Computed values

compound & space group & case & theory & net spin on all the Ga atoms [electrons] & net spin on all the In atoms [electrons] & net spin on all the O atoms [electrons] & net spin on all the Zn atoms [electrons] \\
\hline
monoclinic indium gallium zinc oxide & P2/m & Zn_Ga–Ga_Zn, Ga and Zn ordered in rows, charge +1, spin 1/2, about C1 symmetry & PBEsol on HSE06 geometries & -0.01 & 0.00 & 0.89 & 0.12 \\